Q: What does AM05 give for MgAl (No. 123)?
A: The lowest zone-center optical phonon frequency (negative if imaginary) is 210.7 cm⁻¹.

Q: What does r2SCAN meta-GGA give for Zn3Cu (I4/mmm) (on the lattice of Au3Cu)?
A: The lowest zone-center optical phonon frequency (negative if imaginary) is 59.13 cm⁻¹.

Q: What does GGA-PBEsol give for Pt₃Ag₂Cu (No. 164) (-2% uniaxial strain along [11-20])?
A: The lowest zone-center optical phonon frequency (negative if imaginary) is 32.89 cm⁻¹.

Q: What does r2SCAN meta-GGA give for Ag₂SiS₃ (No. 9)?
A: The lowest zone-center optical phonon frequency (negative if imaginary) is 21.99 cm⁻¹, the average high-frequency dielectric constant is 6.229 and the directionally averaged long-wavelength refractive index is 2.496.

Q: What does HSE06 hybrid DFT give for monoclinic wolframite-type copper tungstate (+1% biaxial strain in the (010) plane) (remark: not the ground state)?
A: The lowest zone-center optical phonon frequency (negative if imaginary) is 85.42 cm⁻¹.

Q: What does HSE12 give for Cu₄P (No. 87) (on the lattice of Cu4As)?
A: The lowest zone-center optical phonon frequency (negative if imaginary) is -70.15 cm⁻¹.

Q: What does GGA-PBEsol give for CsBrF₂ (No. 58) (at 2 GPa)?
A: The lowest zone-center optical phonon frequency (negative if imaginary) is 11.56 cm⁻¹, the average high-frequency dielectric constant is 2.659 and the directionally averaged long-wavelength refractive index is 1.631.

Q: What does PET-OMAD-S (machine-learned potential) give for rock salt hafnium carbide (No. 225) (+2% biaxial strain in the (111) plane)?
A: The lowest zone-center optical phonon frequency (negative if imaginary) is 363.4 cm⁻¹.

Q: What does r2SCAN meta-GGA give for AgScSO₅ (No. 15)?
A: The lowest zone-center optical phonon frequency (negative if imaginary) is -31.96 cm⁻¹, the average high-frequency dielectric constant is 3.427 and the directionally averaged long-wavelength refractive index is 1.851.

Q: What does GGA-PBEsol give for Ca₂Au₂AsP (No. 156) (+5.4% shear strain between [0001] and [11-20])?
A: The lowest zone-center optical phonon frequency (negative if imaginary) is 18.68 cm⁻¹.

Task: estimate the HSE06 hybrid DFT result for KNaZn₂P₂ (No. 99) (on the lattice of RbNaZn2P2).
Answer: lowest zone-center optical phonon frequency (negative if imaginary) 95.87 cm⁻¹

Task: estimate the r2SCAN meta-GGA result for BaSrAl2Ga2O8 (P-3) (+0.5% biaxial strain in the (0001) plane).
Answer: lowest zone-center optical phonon frequency (negative if imaginary) 69.14 cm⁻¹, average high-frequency dielectric constant 3.070, directionally averaged long-wavelength refractive index 1.752 and linear birefringence (e-ray index minus o-ray index) -0.047

Task: estimate the GGA-PBEsol result for In₂AlGaB₂As₆ (No. 1) (on the lattice of In2AlGaB2P6).
Answer: lowest zone-center optical phonon frequency (negative if imaginary) 23.43 cm⁻¹

Q: What does rVV10 give for MnGeO₃ (manganese metagermanate) (No. 51) (remark: not the ground state)?
A: The lowest zone-center optical phonon frequency (negative if imaginary) is 24.65 cm⁻¹.

Q: What does GGA-PBEsol give for HfTiC (Pmn21)?
A: The lowest zone-center optical phonon frequency (negative if imaginary) is 57.36 cm⁻¹, the electron-phonon coupling strength λ is 0.370 and the mean free path l_e of conduction electrons at 300 K is 4.665 nm.

Task: estimate the DFT-LDA result for rock salt scandium monosulfide (+2.4% uniaxial strain along [110]).
Answer: lowest zone-center optical phonon frequency (negative if imaginary) 329.4 cm⁻¹

Q: What does r2SCAN meta-GGA give for In₈PAs₃Sb₄ (No. 160) (remark: metallic, and in good metals electrons carry most of the heat; the lattice part leaves out scattering by electrons, so may be too high)?
A: The lowest zone-center optical phonon frequency (negative if imaginary) is 20.36 cm⁻¹, the directionally averaged lattice thermal conductivity κ_L at 300 K is 8.852 W/m-K, the κ_L (⊥ c, 300 K) is 9.468 W/m-K, the lattice thermal conductivity κ_L along c at 300 K is 7.620 W/m-K and the directionally averaged lattice thermal conductivity at 300 K without isotope scattering is 8.879 W/m-K.

Task: estimate the GGA-PBEsol result for Ba₃Lu₄O₉ (No. 146) (+2.25% shear strain between [1-100] and [0001]).
Answer: lowest zone-center optical phonon frequency (negative if imaginary) 33.25 cm⁻¹, average high-frequency dielectric constant 4.402 and directionally averaged long-wavelength refractive index 2.098

Task: estimate the HSE06 hybrid DFT result for KIrS₂ (No. 160) (+3% uniaxial strain along [0001], other dimensions held).
Answer: lowest zone-center optical phonon frequency (negative if imaginary) 91.35 cm⁻¹

Task: estimate the MACE-MPA-0 (machine-learned potential) result for VPd (No. 51).
Answer: lowest zone-center optical phonon frequency (negative if imaginary) 66.69 cm⁻¹

Q: What does r2SCAN meta-GGA give for cubic SrHfO3 (Pm-3m) (at 10 GPa) (remark: doubtful: two programs disagree under PBEsol)?
A: The lowest zone-center optical phonon frequency (negative if imaginary) is 49.81 cm⁻¹.

Q: What does r2SCAN meta-GGA give for NiPdAu₂Sb₈ (No. 139)?
A: The lowest zone-center optical phonon frequency (negative if imaginary) is 49.41 cm⁻¹.

Q: What does r2SCAN meta-GGA give for Hg3NI3 (Pm)?
A: The lowest zone-center optical phonon frequency (negative if imaginary) is 15.03 cm⁻¹.

Q: What does r2SCAN meta-GGA give for Hg₄CdSeTe₄ (No. 160) (on the lattice of Hg4ZnSeTe4)?
A: The lowest zone-center optical phonon frequency (negative if imaginary) is 13.19 cm⁻¹.